GGA-PBEsol run on TaNbC2 (space group R3m), (11-20) surface, 7.7 Å film finished: near-Fermi-level density of states (DOS, window half-width ≈ 0.2 eV) = 0.467 states/eV per atom
r2SCAN+SOC run on monoclinic Hf₃PTe₃ (010) surface (space group P2₁/m), 7.6-Å-thick slab (remark: doubtful) finished: near-Fermi-level density of states (DOS, window half-width ≈ 0.2 eV) = 0.434 states/eV per atom